Calculated properties

| Formula | System | Theory | Remark | Adsorption energy before reaction (negative if bound) [eV] |
|---|---|---|---|---|
| α-cristobalite SiO2(101) with 4.9 single silanols per nm² | etch step (*O)3Si(CF3) + HCl(g) → (*O)3SiCl + CHF3(g) (HCl replacing CF3), 1.63 nm² cell | r²SCAN+rVV10 | not checked against measurements | -0.42 |